Simulation summary

| compound | symmetry | method | remark | highest zone-center phonon [cm⁻¹] |
|---|---|---|---|---|
| Ta2HfC3 | Immm | PBEsol | without LO-TO splitting | 651 |